DFT results

We ran ωB97X-D3(BJ) on the product complex of the gas-phase reaction Si(CH3)3(OCH3) + Si(OH)3(Si(OH)3) → Si(CH3)3(Si(OH)3) + Si(OH)3(OCH3) (singlet; second reactant: a molecular model of an oxygen vacancy, which is an Si-Si bond; surface modeled: silica) and found that its Si-O internuclear distance for the bond formed in going from reactants to products is 1.65 Å and its Mayer bond order of the new Si–O bond made by the reaction is 1.05.
When the sixth transition state in the aqueous cleavage of the Si-O bond of Si(NH2)2(OH)-OSiH3 (a cluster model of silicon oxynitride) by acid hydrolysis with H3O⁺ (3 further explicit waters, etchant at 1 mol/L, associative path; at this point: Si-O breaks) is calculated with B3LYP-D4/C-PCM, the silicon–oxygen separation along the bond to the leaving group is 2.391 Å and the magnitude of the unstable-mode frequency is 81 cm^-1.
When the first transition state in the aqueous cleavage of the Si-O bond of Si(OSiH3)2(OH)-OSiH3 (a cluster model of SiO2) by water (helped by NH4⁺) (3 further explicit waters, etchant at 1 mol/L, associative path; at this point: Si-O forms and 2 H transfers) is calculated with B3LYP-D4/C-PCM, the silicon–oxygen separation along the bond to the leaving group is 1.673 Å, the magnitude of the unstable-mode frequency is 449 cm^-1, the Si···O distance for the bond being formed is 1.820 Å and the angle of the bond being formed to the leaving-group bond is 86 °.
When the second transition state in the aqueous cleavage of the Si-O bond of Si(OH)2-O in the ring Si(OH)2O(SiH2O)4 (a cluster model of SiO2) by acid hydrolysis with H3O⁺ (3 further explicit waters, etchant at 1 mol/L, associative path; at this point: H transfer) is calculated with B3LYP-D4/C-PCM, the silicon–oxygen separation along the bond to the leaving group is 1.849 Å and the magnitude of the unstable-mode frequency is 462 cm^-1.
When the first transition state in the aqueous cleavage of the Si-O bond of Si(OH)F2-OSiH3 (a cluster model of SiO2) by F⁻ with NH4⁺ (3 further explicit waters, etchant at 1 mol/L, its parts already together, associative path; at this point: Si-F forms) is calculated with B3LYP-D4/C-PCM, the silicon–oxygen separation along the bond to the leaving group is 1.617 Å, the magnitude of the unstable-mode frequency is 191 cm^-1, the Si···F distance for the bond being formed is 2.271 Å and the angle of the bond being formed to the leaving-group bond is 82 °.
We ran B3LYP-D4/C-PCM on the third transition state in the aqueous cleavage of the Si-O bond of Si(OSiH3)2(NH2)-OSiH3 (a cluster model of silicon oxynitride) by acid hydrolysis with H3O⁺ (3 further explicit waters, etchant at 1 mol/L, associative path; at this point: H transfer) and found that its silicon–oxygen separation along the bond to the leaving group is 1.840 Å and its magnitude of the unstable-mode frequency is 520 cm^-1.
When the second transition state in the aqueous cleavage of the Si-O bond of Si(OH)3-OGe(OH)3 (a cluster model of SiGe's oxide) by HF (3 further explicit waters, etchant at 1 mol/L, associative path; at this point: H transfer) is calculated with B3LYP-D4/C-PCM, the silicon–oxygen separation along the bond to the leaving group is 1.810 Å and the magnitude of the unstable-mode frequency is 399 cm^-1.
When the third transition state in the aqueous cleavage of the Si-O bond of Si(OSiH3)(CH3)2-OSiH3 (a cluster model of a low-k organosilicate) by water (3 further explicit waters, in pure water, associative path; at this point: Si-O breaks and 2 H transfers) is calculated with B3LYP-D4/C-PCM, the silicon–oxygen separation along the bond to the leaving group is 1.895 Å and the magnitude of the unstable-mode frequency is 345 cm^-1.
We ran B3LYP-D4/C-PCM on the first intermediate in the aqueous cleavage of the Si-O bond of SiH-O at a corner of the cage Si4O6, whose other corners bear H (a cluster model of hydrogen silsesquioxane) by water (helped by H3PO4) (3 further explicit waters, etchant at 1 mol/L, associative path; at this point: adduct) and found that its silicon–oxygen separation along the bond to the leaving group is 1.709 Å.
We ran B3LYP-D4/C-PCM on the second transition state in the aqueous cleavage of the Si-O bond of Si(CH3)(OH)2-OSiH3 (a cluster model of a low-k organosilicate) by HF with H3PO4 (3 further explicit waters, etchant at 1 mol/L, its parts already together, associative path; at this point: H transfer) and found that its silicon–oxygen separation along the bond to the leaving group is 1.872 Å and its magnitude of the unstable-mode frequency is 576 cm^-1.
We ran B3LYP-D4/C-PCM on the third transition state for cleavage of the Si–O bond in the SiO$_2$ cluster model SiF$_3$-OSi(OH)F$_2$ by HF$_2$⁻ in aqueous solution (3 further explicit waters, etchant at 1 mol/L, associative path; at this point: Si-O breaks and H transfer) and found that its silicon–oxygen separation along the bond to the leaving group is 3.094 Å and its magnitude of the unstable-mode frequency is 46 cm^-1.
When the reactant complex of the gas-phase reaction Si(CH3)3(OCH3) + Si(OH)3(Si(OH)3) → Si(CH3)3(Si(OH)3) + Si(OH)3(OCH3) (singlet; second reactant: a molecular model of an oxygen vacancy, which is an Si-Si bond; surface modeled: silica) is calculated with ωB97X-D3(BJ), the scissile Si–O bond distance is 1.69 Å, the Mayer bond order for the silicon–oxygen bond that undergoes cleavage in the reaction is 0.90, the bond length d_Si–Si of the cleaving bond is 2.33 Å, the Si–Si Mayer bond order (breaking bond) is 0.89, the internuclear distance R(Si–Si) of the bond created by the reaction is 4.39 Å and the MBO(Si–Si) for the bond made in the reaction is 0.00.
When the intermediate in the aqueous cleavage of the Si-O bond of SiF-O at a corner of the cage Si4O6, whose other corners bear H (a cluster model of SiO2) by HF (3 further explicit waters, etchant at 1 mol/L, associative path; at this point: adduct) is calculated with B3LYP-D4/C-PCM, the silicon–oxygen separation along the bond to the leaving group is 1.692 Å.
We ran B3LYP-D4/C-PCM on the first transition state in the aqueous cleavage of the Si-O bond of Si(NH2)3-OSiH3 (a cluster model of silicon oxynitride) by F⁻ (3 further explicit waters, etchant at 1 mol/L, associative path; at this point: Si-F forms) and found that its silicon–oxygen separation along the bond to the leaving group is 1.683 Å, its magnitude of the unstable-mode frequency is 121 cm^-1, its Si···F distance for the bond being formed is 2.436 Å and its angle of the bond being formed to the leaving-group bond is 179 °.
We ran B3LYP-D4/C-PCM on the 2nd intermediate in Si-O cleavage with H$_2$PO$_4$⁻(aq) as the etching species and the Si(OSiH$_3$)F$_2$-OSiH$_3$ cluster standing in for SiO$_2$ (3 further explicit waters, etchant at 1 mol/L, associative path; at this point: adduct) and found that its silicon–oxygen separation along the bond to the leaving group is 1.716 Å.
When the second intermediate in the aqueous cleavage of the Si-O bond of Si(OSiH3)2(NH2)-OSiH3 (a cluster model of silicon oxynitride) by HF (3 further explicit waters, etchant at 1 mol/L, associative path; at this point: adduct) is calculated with B3LYP-D4/C-PCM, the silicon–oxygen separation along the bond to the leaving group is 1.740 Å, the new-bond length d(Si–F) is 1.694 Å and the angle subtended at the central atom by the added group and the leaving group is 90 °.
When the second intermediate in the aqueous cleavage of the Si-O bond of Si(OH)2-O in the ring Si(OH)2O(Si(OH)2O) (a cluster model of strained SiO2) by HF with H3O⁺ (3 further explicit waters, etchant at 1 mol/L, its parts already together, associative path; at this point: adduct) is calculated with B3LYP-D4/C-PCM, the silicon–oxygen separation along the bond to the leaving group is 1.829 Å, the new-bond length d(Si–F) is 1.664 Å and the angle subtended at the central atom by the added group and the leaving group is 167 °.
When the first transition state in the aqueous cleavage of the Si-O bond of Si(OH)F2-OSiH3 (a cluster model of SiO2) by H3PO4 with H3O⁺ (3 further explicit waters, etchant at 1 mol/L, its parts already together, associative path; at this point: Si-O forms) is calculated with B3LYP-D4/C-PCM, the silicon–oxygen separation along the bond to the leaving group is 1.611 Å, the magnitude of the unstable-mode frequency is 144 cm^-1, the Si···O distance for the bond being formed is 2.223 Å and the angle of the bond being formed to the leaving-group bond is 83 °.
When the third transition state in the aqueous cleavage of the Si-O bond of Si(OSi(OH)3)2F-OSi(OH)3 (a cluster model of SiO2) by acid hydrolysis with H3O⁺ (3 further explicit waters, etchant at 1 mol/L, associative path; at this point: Si-O breaks and H transfer) is calculated with B3LYP-D4/C-PCM, the silicon–oxygen separation along the bond to the leaving group is 1.953 Å and the magnitude of the unstable-mode frequency is 360 cm^-1.
When the third intermediate in the aqueous cleavage of the Si-O bond of Si(OH)3-OSiH3 (a cluster model of SiO2) by HF with acetic acid (3 further explicit waters, etchant at 1 mol/L, its parts already together, associative path; at this point: adduct) is calculated with B3LYP-D4/C-PCM, the silicon–oxygen separation along the bond to the leaving group is 1.921 Å, the new-bond length d(Si–F) is 1.689 Å and the angle subtended at the central atom by the added group and the leaving group is 177 °.
We ran B3LYP-D4/C-PCM on the first transition state in the aqueous cleavage of the Si-O bond of Si(OSiH3)F2-OSiH3 (a cluster model of SiO2) by NH2OH (by its O) (3 further explicit waters, etchant at 1 mol/L, associative path; at this point: Si-O forms) and found that its silicon–oxygen separation along the bond to the leaving group is 1.602 Å, its magnitude of the unstable-mode frequency is 104 cm^-1, its Si···O distance for the bond being formed is 2.383 Å and its angle of the bond being formed to the leaving-group bond is 80 °.
We ran B3LYP-D4/C-PCM on the second intermediate in the aqueous cleavage of the Si-O bond of Si(OSiH3)(OH)2-OSiH3 (a cluster model of SiO2) by HF with acetic acid (3 further explicit waters, etchant at 1 mol/L, its parts already together, associative path; at this point: adduct) and found that its silicon–oxygen separation along the bond to the leaving group is 1.873 Å, its new-bond length d(Si–F) is 1.702 Å and its angle subtended at the central atom by the added group and the leaving group is 179 °.
We ran B3LYP-D4/C-PCM on the second intermediate in the aqueous cleavage of the Si-O bond of Si(OH)F2-OSiH3 (a cluster model of SiO2) by HF with H3PO4 (3 further explicit waters, etchant at 1 mol/L, its parts already together, associative path; at this point: adduct) and found that its silicon–oxygen separation along the bond to the leaving group is 1.885 Å.
We ran B3LYP-D4/C-PCM on the third intermediate in the aqueous cleavage of the Si-O bond of Si(OH)F2-OSiH3 (a cluster model of SiO2) by water (helped by H2PO4⁻) (3 further explicit waters, etchant at 1 mol/L, associative path; at this point: adduct) and found that its silicon–oxygen separation along the bond to the leaving group is 2.010 Å.